LiOH [No. 142]
functional: r²SCAN
enthalpy of formation: -1.64 eV/atom
measured: LiOH (P4/nmm): formation enthalpy = -484 kJ/mol

C2HN3 [No. 9]
functional: HSE06
computed band gap: 5.38 eV

BaSnO2 [No. 15]
functional: r²SCAN
electron density-of-states effective mass: 0.67 m₀
electron effective mass in the lightest direction: 0.34 m₀
maximum directional electron effective mass: 1.42 m₀
CB to CB+1 separation ΔE at the CBM k-point: 1.18 eV
valence-band DOS effective mass: 2.51 m₀
minimum eigenvalue of the hole effective-mass tensor: 1.33 m₀

TiNb2Cd [No. 216]
functional: PBEsol
logarithmic average phonon frequency ω_log: 14.3 meV
defect-free London length λL: 66 nm
ξ0 (clean limit): 44 nm
superconducting gap variation over the Fermi surface: 28 %
λ⟨ω²⟩: 235 meV²
Jd (clean limit): 53 MA/cm²

LiAlGe [F-43m]
functional: r²SCAN
computed Eg^dir: 1.95 eV

K16O7(O2) [No. 71]
functional: r²SCAN
mean atomic volume: 21.3 Å³/atom

Mg2IrH2 [I4/mmm]
functional: r²SCAN
mean atomic volume: 12.8 Å³/atom

Au2Se [No. 166]
functional: r2SCAN+rVV10
net magnetization: 0.00 Bohr magnetons per atom

Hf2Ni2Bi3 [No. 160]
functional: LDA
net magnetization: 0.00 Bohr magnetons per atom

Rb2LiIrH6 [No. 225]
functional: r2SCAN+rVV10
ρ: 4.70 g/cm³
energy relative to competing phases: 119 meV/atom
cohesion energy: 2.89 eV/atom

TcMnAs [No. 189]
functional: r²SCAN
rms Fermi velocity: 2.17 10⁵ m/s
majority-spin plasma frequency squared minus minority-spin plasma frequency squared: 0.5 eV²

MgTiN2 [No. 59]
functional: HSE06
mean atomic volume: 12.0 Å³/atom